1. C₂₄H₂₄Cl₆Sb in P1̄, No. 2: r²SCAN+rVV10 nearest neighbours (C–H) 1.08 Å, nearest neighbours (C–C) 1.38 Å, nearest neighbours (Sb–Cl) 2.38 Å
2. KHClF in Ima2, No. 46: DFT-r2SCAN energy of formation -1.94 eV/atom
3. α-barium hexafluorozirconate: DFT-r2SCAN gap slope with pressure -20.4 meV/GPa, computed gap slope with log volume 1.06 eV, computed least direct gap slope with log volume 0.26 eV, hydrostatic bulk modulus 51.8 GPa
4. MnNi2Au in I4/mmm: DFT-r2SCAN magnetisation 1.08 T, spin polarisation at Fermi level -37 %
5. Na₅CoF₈ in Cmmm, No. 65: r²SCAN+U mean Bader charge (Na) 0.90 e, mean Bader charge (Co) 1.97 e, mean Bader charge (F) -0.81 e
6. BaPd₂F₈ in C2/m, No. 12: DFT-r2SCAN electron density of states mass 12 m_e, effective density of conduction states at 300 K 1.1e+21 per cm³, distance to the next conduction band of its spin 0.00 eV, hole mass 11 m_e, hole density of states mass 10 m_e, effective density of valence states at 300 K 8.3e+20 per cm³
7. RbK₂LiPb₄ in Cmcm, No. 63: r²SCAN + SOC valence spin splitting 0.00 meV, valence spin splitting coefficient α 0.00 eV Å, conduction spin splitting 0.00 meV, conduction spin splitting coefficient α 0.00 eV Å
8. ZnIn2S4 in R3m: r²SCAN+rVV10 shifted to the HSE06 gap computed onset above band gap 0.60 eV, onset of direct absorption at 10 per μm 2.51 eV, direct absorption at 589 nm 3.6 per μm, efficiency of an ideal solar cell 0.5 μm thick by direct absorption 24.5 %